amorphous phase of In-Ga-Zn-O with 4:2:3 cation stoichiometry, O atom (bonded to 2 In and 1 Zn; 3.08 Å from the defect) at interstitial H (charge -1; as H on metal; nearest metals In at 1.9 Å, Ga at 2.0 Å, Ga at 2.1 Å, Ga at 2.8 Å and Zn at 3.4 Å) by DFT (r2SCAN) (remark: such values missed their lab check; a learned potential made the glass; usually not the lowest form at this charge) → C_Q (e²qQ/h) of ¹⁷O 4.79 MHz, quadrupole asymmetry parameter η 0.67
amorphous phase of In-Ga-Zn-O with 1:1:2 cation stoichiometry, O atom (bonded to 2 In, 1 Ga and 1 Zn; 2.70 Å from the defect) at an O vacancy (charge 0; the missing O was bonded to 2 In and 1 Ga; nearest metals In at 2.0 Å, In at 2.4 Å, Ga at 2.6 Å, Zn at 3.1 Å and In at 3.8 Å) by HSE06 on r²SCAN geometries (remark: such values missed their lab check; a learned potential made the glass) → C_Q (e²qQ/h) of ¹⁷O 2.43 MHz
MoP in P-6m2, free-standing 0.8 nm thick (0001) film, 5 atomic layers, both faces Mo-terminated, 300 K, current along [1-100] by PBEsol on rescaled r²SCAN geometries (remark: not checked against measurements; functionals differ widely on its moments) → ballistic-limit G/W 10.7 G₀/nm, Sharvin conductance per unit cross section G_Sh/A 1.05 ×10¹⁵ S/m², ballistic conductance per unit area relative to bulk 1.69, relative conductivity σ/σ_bulk (constant-τ approximation, same τ for both) 0.868
product adduct in the gas-phase ligand-exchange reaction of MoF5 with BH3 to give MoHF4 and BH2F, doublet by ωB97M-V//ωB97X-D3(BJ) (remark: not checked against measurements) → relative enthalpy ΔH at 298 K (isolated reactants taken as zero) -95.0 kJ mol⁻¹
w-AlN(0001) capacitor (W(110) electrodes, shorted, V = 0), 8 cation planes thick, bcc W strained to fit the film, abrupt single-domain model, polarized from bottom to top, with one N moved from the film's outermost layer into the electrode at the bottom interface, one per 42 Å², neutral cell, planes counted from the interface that the polarization points away from by r²SCAN+rVV10 (remark: not checked against measurements) → layer-resolved defect-induced band shift vs. E_F (cation layer 1) -0.16 eV, layer-resolved defect-induced band shift vs. E_F (cation layer 2) 0.01 eV, layer-resolved defect-induced band shift vs. E_F (cation layer 3) 0.03 eV, layer-resolved defect-induced band shift vs. E_F (cation layer 4) 0.02 eV, layer-resolved defect-induced band shift vs. E_F (cation layer 5) 0.02 eV, layer-resolved defect-induced band shift vs. E_F (cation layer 6) 0.01 eV
TaN in P-6m2, WC-type structure, under a constant hydrostatic tension of 2 GPa, in tension along [2-1-10], other stresses relaxed, stress and strain counted from the hydrostatic state by DFT (r2SCAN) → true stress σ at a tensile strain of 1% 5.68 GPa, true stress σ at a tensile strain of 2.5% 13.7 GPa, true stress σ at a tensile strain of 5% 26.1 GPa, true stress σ at a tensile strain of 7.5% 36.2 GPa, true stress σ at a tensile strain of 10% 44.7 GPa, true stress σ at a tensile strain of 12.5% 51.6 GPa
amorphous phase of In-Ga-Zn-O with 1:2:1 cation stoichiometry, O atom (bonded to 1 Ga and 3 Zn at 1.92 to 2.05 Å), defect-free, quenched sample 1 by r²SCAN with semicore states (remark: such values missed their lab check; a learned potential made the glass) → C_Q (e²qQ/h) of ¹⁷O 1.37 MHz
gaseous CoCp(CO)⁺, quartet, cation of: carbonyl(cyclopentadienyl)cobalt by ωB97M-V//ωB97X-D3(BJ) (remark: the doublet is spin-contaminated, so the true gap may differ much; a ground state's spin is unsure) → electronic spin-state splitting E_doublet − E_quartet 0.17 eV
Y,Sc-codoped polar orthorhombic (Pca2_1) HfO2 with Y on 6.25% and Sc on 6.25% of the cation sites and compensating vacancies on 3.12% of the O sites, stress-free, one quasi-random Hf28Y2Sc2O62 cell by HSE06 on r²SCAN+rVV10 geometries (remark: not checked against measurements) → computed band gap (counting any defect levels) 5.20 eV
Mo adatom on a freestanding 2H-WSe2 monolayer by hybrid DFT (HSE06) → upper end of the range of stable charges 1 e, most negative stable charge state 0.00 e
the Σ43 (761)[-111] symmetric tilt grain boundary in bcc Mo by r²SCAN + Landauer transport (remark: this method missed its lab check) → resistance-area product 0.622 fΩ m², average electron reflection coefficient 42.1 %, Landauer conductance divided by cross-sectional area 0.6768 ×10¹⁵ S/m²
gas-phase reaction HfI4 + cyclo[OSiH2OSiH2] → Hf(OSiH2OSiH2I)I3, second reactant: a molecular model of a siloxane ring of two Si; surface modeled: silica by ωB97X-D3(BJ) → reacting Hf-I bond length in reactant 1 2.64 angstrom, BO_Mayer(Hf–I) of the reacting bond in reactant 1 1.26, atomic charge of Hf in the first reactant from Hirshfeld population analysis 0.39 e, bond distance d(Si–O) (reactant 2, reacting bond) 1.68 angstrom, Si–O Mayer bond order in the second reactant (reacting bond) 1.06, q_Hirshfeld(Si) at the reaction site in reactant 2 0.5 e
amorphous SiO2 with 4.1 OH per nm², gain peak (mostly the O-H stretch of weakly hydrogen-bonded OH bonded to Si) in the infrared difference spectrum (after less before, reacting groups only, field normal to the surface, 20 cm-1 line width) of the step O-H* + SiMe3Cl → O-SiMe3* + HCl, 1.5 nm² cell by r²SCAN+rVV10 (remark: not checked against measurements; one small patch, and a learned potential made the glass; the product may have lower forms) → infrared intensity per cell of a single line as high as the gain peak 6.4 km/mol
Ta2N in P-31m, r2SCAN structure by DFT (r2SCAN) → resistivity–mean free path product for transport along a, constant-λ approximation 24.0 ×10⁻¹⁶ Ω m², product of bulk resistivity and electron mean free path for current along c, with constant mean free path 10.3 ×10⁻¹⁶ Ω m², resistivity scaling figure of merit ρλ (constant-λ approximation, from orientation-averaged σ) 16.7 ×10⁻¹⁶ Ω m²
B1 MgO, Mn_Mg, in its lowest form at each charge by hybrid DFT (HSE06) (remark: not checked against measurements) → Ω_rel for q = +2 with E_F at the valence-band maximum 0.4 Å3, relaxation volume ΔV_rel of the +2 charge state, Fermi energy at the conduction band edge 21.0 Å3
Sn–N bond scission by H3PO4(aq) in the Sn(OH)3-NHSn(OH)3 cluster model of an oxidized Sn nitride surface, 3 further explicit waters, etchant at 1 mol/L, a path on which the metal first binds the new group by LC-ωPBE-D3(BJ)/SMD//B3LYP-D4 (remark: this method missed its lab check; no saddle was found, so a constrained structure stands in for it; includes the metal's uptake of water; the metal may hold too few waters; forms with a further bridge, which can be much lower, were left out) → relative free energy of TS2 at 25 °C (Sn-N cleavage, separated reactants taken as zero) -57.3 kJ mol⁻¹
substitutional Cu impurity at a lattice site 2.2 Å beneath the (110) surface of Nb by rev-vdW-DF2 → perpendicular height of copper measured from the outermost atoms of the clean surface -2.33 angstrom, off-center displacement of Cu 0.08 angstrom, minimum Cu–Nb interatomic distance 2.77 angstrom, net Bader charge of Cu -0.68 e, maximum host-atom displacement Δr_max 0.11 angstrom
Ge(100)-(2×1) with one OH and one H per dimer, all OH on the same side of the dimer row, reaction O-H* + SiH2(NEt2)2 → O-SiH2(NEt2)* + HNEt2 (first ligand exchange), 1.28 nm² cell by HSE06-D3(BJ)//r²SCAN+rVV10 (remark: not checked against measurements) → binding energy before reaction (negative if bound) -0.93 eV, reaction energy from separated reactants to separated products -0.99 eV, E_rxn at the most stable site found (separated products vs. separated reactants) -1.09 eV, E(adsorbed products) − E(separated reactants), before desorption -1.42 eV, E_des (product) 0.43 eV
YAgSi in P-62m, r2SCAN structure by HSE06 + Boltzmann transport with a constant relaxation time (remark: the same calculation in r2SCAN missed its lab check on Hall coefficients for a constant mean free path; so anisotropic that a polycrystal's value can lie far from the mean) → low-field Hall coefficient R_0 for H ∥ a at T = 295 K -70.6 ×10⁻¹⁰ m³/C, low-field ordinary Hall coeff. (295 K, B ∥ c, n-type negative) 114 ×10⁻¹⁰ m³/C, ordinary ⟨R_H⟩ (295 K, B → 0, orientation average) -8.98 ×10⁻¹⁰ m³/C
the aqueous equilibrium C5H8NO4⁻ ⇌ C5H7NO4²⁻ + H⁺, ligand, in any protonation state: L-glutamate by PBE0-D3(BJ)/SMD//B3LYP-D4 with no outer waters and a literature proton hydration energy (remark: the same calculation in ωB97M-V/SMD missed its lab check; the method's mean absolute error on like measurements is 3.8 log units) → acid ionization constant (pK_a) at 25 °C 16.9
F on O's site in amorphous In-Ga-Zn oxide (In:Ga:Zn = 2:3:1), at an O site originally bonded to In at 2.05 Å, In at 2.08 Å, In at 2.11 Å, Fermi level at the conduction band minimum, against ½F2 and ½O2 by DFT (r2SCAN) (remark: a learned potential made the glass; not checked against measurements; one site in one model) → E_f (q = +1) -1.54 eV
single gas-phase pair of neutral La and Hf atoms, lowest electronic state found, head-on collision, by centre-of-mass energy by scalar-relativistic MP2 (remark: not checked against measurements) → distance of closest approach r_0 at E = 300 eV 1.000 angstrom, distance of closest approach r_0 at E = 1000 eV 0.750 angstrom
HI adsorbed on Al/Sc-terminated Al3Sc(111) by RPBE//rev-vdW-DF2 (remark: the same calculation in rev-vdW-DF2 missed its lab check) → adsorption energy, with more negative values meaning stronger binding -0.10 eV
alpha-Al2O3 in R-3c, Bi on Al's site, neutral, 1e20 defects/cm³, averaged over directions by r²SCAN + T-matrix and Boltzmann transport (remark: this method missed its lab check; may not be converged in the phonon mesh) → lattice thermal conductivity reduction at 300 K 38 %, added lattice thermal resistivity Δ(1/κ_L) at 300 K 16 m K/kW
single gas-phase pair of neutral K and Re atoms, lowest electronic state found, the interaction energy over the bare nuclei's repulsion by scalar-relativistic r²SCAN (remark: not checked against measurements; lacks spin-orbit coupling, which matters here) → Coulomb screening function at an internuclear distance of 2.8 Å -4.94e-05
4H-SiC, N_i-O_i complex, 4H polytype, charge 0, spin 1/2, about Cs symmetry, nucleus: C with 4 Si at 1.84 to 1.91 Å, 2.67 Å from the atom with the most spin, mean of 2 alike by r²SCAN on HSE06 geometries (remark: this charge is never the stable one; in a test radical the isotropic part was over 25% off the all-electron value) → isotropic ¹³C hyperfine coupling constant 13.6 MHz, dipolar part of the ¹³C hyperfine interaction, (A∥ − A_iso)/2 2.35 MHz
bare Ru(0001), reaction [C2H3O2]* + Ti(NMe2)4 → NMe2* + [C2H3O2]Ti(NMe2)3* (Ti(NMe2)4 = tetrakis(dimethylamido)titanium) at a full inhibitor layer of acetic acid (bound by AcOH → C2H3O2* + ½ H2; 7.6 per nm²), less one molecule per cell,, 1.57 nm² cell, gas at 10 Pa by transition-state theory on optB88-vdW//r²SCAN+rVV10 (remark: not checked against measurements; with estimated vibrations) → lg(k/s⁻¹) for the reaction starting from the adsorbed state, 250 °C -14.4
W in Im-3m, in biaxial tension in (110), equal strains in the plane, free along its normal by DFT (r2SCAN) → initial biaxial modulus 586 GPa
SiF2I2(ads) → SiF2I(ads) + I(ads) on NiSi(111) with mixed Ni/Si termination by rev-vdW-DF2 → Si-I bond length in the transition state (breaking bond) 2.61 angstrom, modulus of the imaginary harmonic frequency of the transition structure on a rigid slab 49 cm-1, net QTAIM charge on the adsorbate in the transition state -0.16 e, ΔZPE‡ (forward) -0.03 eV
amorphous HfO2 surface bearing 6.7 OH groups per nm², reaction HfCl4 → HfCl3* + Cl* at a full inhibitor layer of trimethoxy(phenyl)silane (bound by SiPh(OMe)3 + H* → SiC8H11O2* + CH4O; 2.5 per nm²), 1.19 nm² cell, gas at 10 Pa by transition-state theory on HSE06-D3(BJ)//r²SCAN+rVV10 (remark: not checked against measurements; an unconfirmed saddle; one patch of a glass that a learned potential made; the product can fall back, so it assumes a further step that takes 1 s; with estimated vibrations) → log10 of the net rate per site in s⁻¹ at 150 °C, for this reaction in the absence of competing ones -20.5, log10 of the net rate per site in s⁻¹ at 250 °C, for this reaction in the absence of competing ones -19.2, log10 of the net rate per site in s⁻¹ at 350 °C, for this reaction in the absence of competing ones -18.2
aqueous conversion of [Sn(NH3)3(H2O)2]²⁺ (roughly square pyramidal, singlet) to [Sn(NH3)3(H2O)]²⁺ (seesaw, singlet), balanced by liquid water by LC-ωPBE-D3(BJ)/SMD//B3LYP-D4 with no outer waters (remark: not checked against measurements) → standard Gibbs energy change (ΔG°, 25 °C) -7.5 kJ mol⁻¹
PO on Si-terminated NbSi2(10-12) by rev-vdW-DF2 (remark: this method missed its lab check; some starts fell apart, so it may be short-lived) → formation energy relative to H2O(g), PH3(g) and H2(g) -1.34 eV